[DFT-HSE06] Sc4P3S [Cmmm, orthorhombic], ε_biax = -1.6% in the (100) plane: density of states within about 0.2 eV of the Fermi energy = 0.174 states/eV per atom
[DFT-r2SCAN] WCo5 [Cmmm], on the lattice of MnCo5: density of states within about 0.2 eV of the Fermi energy = 0.799 states/eV per atom, electron spin polarization in an energy window around E_F = -57.14 %, maximum local spin moment = 1.527 μ_B
[DFT (LDA)] NbPtSTe3 [P3m1, trigonal]: density of states within about 0.2 eV of the Fermi energy = 0.760 states/eV per atom
[DFT-HSE06] CsCl-type MnPd, ε_biax = -3% in the (111) plane (remark: not the ground state): density of states within about 0.2 eV of the Fermi energy = 0.451 states/eV per atom, electron spin polarization in an energy window around E_F = -40.34 %, maximum local spin moment = 4.444 μ_B, energy relative to the unstrained structure = 22.73 meV atom⁻¹, half-trace of the in-plane stress tensor (compression negative) = -7.577 GPa; vs experiment: unstrained MnPd (CuAuI type, P4/mmm): ordered moment = 4.4 μB (for Mn, 298 K, neutron diffraction)
[PBEsol+SOC] CeCoAs2 [P4/nmm, tetragonal] (remark: doubtful: the average over energy may be far from the value at the Fermi level itself, and can even change the other way): density of states within about 0.2 eV of the Fermi energy = 1.167 states/eV per atom
[DFT-r2SCAN] VRuCoGa [F-43m, cubic]: density of states within about 0.2 eV of the Fermi energy = 0.577 states/eV per atom, average band velocity magnitude at E_F = 2.461 10⁵ m/s, electron spin polarization in an energy window around E_F = 92.06 %, maximum local spin moment = 1.141 μ_B
[DFT-PBEsol] HfRu3Si4 [Pm, monoclinic]: density of states within about 0.2 eV of the Fermi energy = 0.288 states/eV per atom
[v2-sregTM] EuFe5 [P6/mmm]: density of states within about 0.2 eV of the Fermi energy = 2.202 states/eV per atom, electron spin polarization in an energy window around E_F = 53.50 %, maximum local spin moment = 6.143 μ_B
[DFT-r2SCAN] Sc5Ag4Zn [P4/mmm], -4.5% uniaxial strain along [110], other dimensions held: density of states within about 0.2 eV of the Fermi energy = 0.714 states/eV per atom, stress along the uniaxial loading direction (positive for tension) = -7.175 GPa
[DFT-PBEsol] Mg2Au3Ag4 [C2/m], at 5 GPa: density of states within about 0.2 eV of the Fermi energy = 0.232 states/eV per atom
[DFT-r2SCAN] Cu7Ag [Fm-3m, cubic]: density of states within about 0.2 eV of the Fermi energy = 0.300 states/eV per atom
[PBEsol+D3(BJ)] Au4Ag2Cd3 [C2/m, monoclinic], (010) biaxial strain, ε_∥ = -2.4%, ε_⊥ = 0: density of states within about 0.2 eV of the Fermi energy = 0.298 states/eV per atom
[mBEEF] Mo2Cu3Ni3 [P-6m2]: density of states within about 0.2 eV of the Fermi energy = 1.234 states/eV per atom
[DFT-PBEsol] MnFePd2Ni4 [P4/mmm, tetragonal]: density of states within about 0.2 eV of the Fermi energy = 0.699 states/eV per atom, electron spin polarization in an energy window around E_F = -39.74 %, maximum local spin moment = 3.422 μ_B
[HISS] LaCoSb [I41md, tetragonal], in the unit cell of LaCoAs: density of states within about 0.2 eV of the Fermi energy = 0.386 states/eV per atom
[DFT-HSE06] MoCo4Al5 [P4/mmm, tetragonal], (001) biaxial strain, ε_∥ = +2.4%, ε_⊥ = 0: density of states within about 0.2 eV of the Fermi energy = 0.304 states/eV per atom, energy relative to the unstrained structure = 19.63 meV atom⁻¹, half-trace of the in-plane stress tensor (compression negative) = 10.41 GPa
[DFT-r2SCAN] CrCoCuCd [P4/nmm, tetragonal]: density of states within about 0.2 eV of the Fermi energy = 0.848 states/eV per atom, electron spin polarization in an energy window around E_F = 44.57 %, maximum local spin moment = 2.929 μ_B
[mBEEF] Ag3In [I4/mmm, tetragonal], +0.8% strain applied along the [001] axis: density of states within about 0.2 eV of the Fermi energy = 0.285 states/eV per atom, average band velocity magnitude at E_F = 13.05 10⁵ m/s, energy relative to the unstrained structure = 0.148 meV atom⁻¹, stress along the uniaxial loading direction (positive for tension) = 0.275 GPa
[mBEEF] Sr2Au2Bi [P4/mbm, tetragonal]: density of states within about 0.2 eV of the Fermi energy = 0.479 states/eV per atom
[mBEEF] Al6Te2S [C2/m, monoclinic]: density of states within about 0.2 eV of the Fermi energy = 0.340 states/eV per atom
[SOGGA] Fe6CN2 [P-31m], at 15 GPa: density of states within about 0.2 eV of the Fermi energy = 1.072 states/eV per atom, electron spin polarization in an energy window around E_F = -40.42 %, maximum local spin moment = 1.221 μ_B
[DFT-PBEsol] CsScCuF6 [P312]: density of states within about 0.2 eV of the Fermi energy = 0.611 states/eV per atom, electron spin polarization in an energy window around E_F = -100 %, maximum local spin moment = 0.744 μ_B
[DFT (LDA)] Ba2OsAs2 [I4/mmm]: density of states within about 0.2 eV of the Fermi energy = 0.551 states/eV per atom, electron spin polarization in an energy window around E_F = -26.48 %, maximum local spin moment = 0.267 μ_B
[DFT-HSE06] Mg2ZrRu4Ge [P4/mmm, tetragonal]: density of states within about 0.2 eV of the Fermi energy = 0.611 states/eV per atom, G_H = 85.39 GPa, polycrystalline Young's modulus (Hill) = 221.5 GPa, single-crystal elastic constant C11 = 290.3 GPa, single-crystal elastic constant C12 = 122.5 GPa, single-crystal elastic constant C13 = 129.3 GPa
[DFT-HSE06] La3RuSn [Pm-3m]: density of states within about 0.2 eV of the Fermi energy = 0.380 states/eV per atom
[optPBE-vdW] Sb3Ga2N5 [I-4m2, tetragonal]: density of states within about 0.2 eV of the Fermi energy = 0.205 states/eV per atom
[DFT-HSE06] V6C3B [R3, rhombohedral]: density of states within about 0.2 eV of the Fermi energy = 0.298 states/eV per atom
[mBEEF] TiVMo2O6 [R3, rhombohedral], +2% strain applied along the [0001] axis: density of states within about 0.2 eV of the Fermi energy = 0.272 states/eV per atom, maximum local spin moment = 1.707 μ_B
[r2SCAN-L] IrPd [I41/amd, tetragonal], in the unit cell of IrNi: density of states within about 0.2 eV of the Fermi energy = 0.922 states/eV per atom, average band velocity magnitude at E_F = 4.694 10⁵ m/s
[DFT-PBEsol] RuRhNiIr [Cmm2]: density of states within about 0.2 eV of the Fermi energy = 1.697 states/eV per atom, average band velocity magnitude at E_F = 3.027 10⁵ m/s
[PBEsol+SOC] PoCl2 [P4/mmm, tetragonal], starting symmetry: Pmmm (remark: doubtful: it relaxed to a cell whose proportions differ from the given one's by over 8%): density of states within about 0.2 eV of the Fermi energy = 0.285 states/eV per atom, average band velocity magnitude at E_F = 6.583 10⁵ m/s, ΔE (vs. P4/mmm phase) = 0.26 meV atom⁻¹
[r2SCAN+SOC] Nb4TaC5 [I4/m]: density of states within about 0.2 eV of the Fermi energy = 0.345 states/eV per atom